First-principles data

strontium orthovanadate (R$\bar{3}$m) by r2SCAN+rVV10 -> self-trapping energy E$_{ST}$ of a hole 0.79 eV, STH level depth 2.24 eV
Sr2TiGeO6 (Fm-3m) by DFT (r2SCAN) -> self-trapping energy E$_{ST}$ of a hole 0.20 eV, STH level depth 1.21 eV
lutetium oxide chloride (P4/nmm) by DFT (r2SCAN) -> self-trapping energy E$_{ST}$ of a hole 0.64 eV, STH level depth 1.52 eV
beta-SrBr2 (Fm-3m) by r2SCAN+rVV10 -> self-trapping energy E$_{ST}$ of a hole 0.62 eV, STH level depth 2.28 eV, hole polaron hopping barrier 0.13 eV
thallium(I) hexafluoroantimonate (R$\bar{3}$) by DFT (r2SCAN) -> self-trapping energy E$_{ST}$ of a hole 1.24 eV, STH level depth 2.86 eV
Ba2BiTaO6 (R-3) by DFT (r2SCAN) -> self-trapping energy E$_{ST}$ of a hole 0.32 eV, STH level depth 1.20 eV
yttrium oxysulphate (C2/c) by DFT (r2SCAN) -> self-trapping energy E$_{ST}$ of a hole 0.82 eV, STH level depth 2.28 eV
BaBeSiO$_4$ (P6$_3$) by DFT (r2SCAN) -> self-trapping energy E$_{ST}$ of a hole 0.71 eV, STH level depth 1.91 eV
magnesium fluorotitanate (R$\bar{3}$) by DFT (r2SCAN) -> self-trapping energy E$_{ST}$ of a hole 1.78 eV, STH level depth 4.21 eV, hole polaron hopping barrier 0.34 eV
scheelite calcium wolframate by DFT (r2SCAN) -> self-trapping energy E$_{ST}$ of a hole 0.46 eV, STH level depth 1.56 eV
zircon-type scandium orthoarsenate (I4$_1$/amd) by DFT (r2SCAN) -> self-trapping energy E$_{ST}$ of a hole 0.51 eV, STH level depth 1.63 eV
potassium pentafluorotellurate(IV) (P4/nmm) by r2SCAN+rVV10 -> self-trapping energy E$_{ST}$ of a hole 1.40 eV, STH level depth 4.31 eV
α-anhydrous beryllium sulfate by DFT (r2SCAN) -> self-trapping energy E$_{ST}$ of a hole 1.15 eV, STH level depth 2.77 eV
Ac$_2$O$_2$(SO$_4$) (C2/c) by DFT (r2SCAN) -> self-trapping energy E$_{ST}$ of a hole 0.73 eV, STH level depth 2.12 eV
Pb2O(SO4) (C2/m) by DFT (r2SCAN) -> self-trapping energy E$_{ST}$ of a hole 0.57 eV, STH level depth 1.69 eV
ordered Sr$_{0.2}$Ca$_{0.8}$O (I4/m) by r2SCAN+rVV10 -> self-trapping energy E$_{ST}$ of a hole 0.38 eV, STH level depth 1.09 eV
LiMgAlO$_3$ (C2/m) by DFT (r2SCAN) -> self-trapping energy E$_{ST}$ of a hole 0.83 eV, STH level depth 2.54 eV
caesium nitrite (P3$_1$21) by DFT (r2SCAN) -> self-trapping energy E$_{ST}$ of a hole 1.48 eV, STH level depth 3.15 eV
Sr$_3$O(OH)$_4$ (R$\bar{3}$m) by r2SCAN+rVV10 -> self-trapping energy E$_{ST}$ of a hole 0.93 eV, STH level depth 2.16 eV
ordered Na$_{0.5}$Li$_{0.5}$ScO$_2$ (R$\bar{3}$m) by DFT (r2SCAN) -> self-trapping energy E$_{ST}$ of a hole 0.48 eV, STH level depth 1.51 eV
CaSbO$_2$I (Cmmm) by DFT (r2SCAN) -> self-trapping energy E$_{ST}$ of a hole 0.01 eV, STH level depth 0.61 eV
TlCaCl3 (Pnma) by r2SCAN+rVV10 -> self-trapping energy E$_{ST}$ of a hole 0.81 eV, STH level depth 1.98 eV, hole polaron hopping barrier 0.20 eV
CsY$_2$CuO$_4$ (P$\bar{6}$m2) by r2SCAN+rVV10 -> self-trapping energy E$_{ST}$ of a hole 0.23 eV, STH level depth 0.91 eV
KBCl4 (P21) by r2SCAN+rVV10 -> self-trapping energy E$_{ST}$ of a hole 0.80 eV, STH level depth 2.32 eV
γ-lanthanum metaborate by DFT (r2SCAN) -> self-trapping energy E$_{ST}$ of a hole 1.14 eV, STH level depth 2.86 eV
Ra$_2$P$_2$O$_7$ (Pnma) by DFT (r2SCAN) -> self-trapping energy E$_{ST}$ of a hole 0.95 eV, STH level depth 2.37 eV
AcB$_3$O$_6$ (C2/c) by DFT (r2SCAN) -> self-trapping energy E$_{ST}$ of a hole 0.58 eV, STH level depth 1.86 eV
sodium yttrium oxide (R$\bar{3}$m) by DFT (r2SCAN) -> self-trapping energy E$_{ST}$ of a hole 0.56 eV, STH level depth 1.61 eV
Bi4Si3O12 (I-43d) by DFT (r2SCAN) -> self-trapping energy E$_{ST}$ of a hole 0.26 eV, STH level depth 0.82 eV
Rb$_2$LiYF$_6$ (Fm$\bar{3}$m) by DFT (r2SCAN) -> self-trapping energy E$_{ST}$ of a hole 1.70 eV, STH level depth 4.77 eV
Na4MgHgF8 (P2/m) by r2SCAN+rVV10 -> self-trapping energy E$_{ST}$ of a hole 1.65 eV, STH level depth 3.46 eV
caesium aluminate (Fd$\bar{3}$m) by DFT (r2SCAN) -> self-trapping energy E$_{ST}$ of a hole 0.36 eV, STH level depth 1.05 eV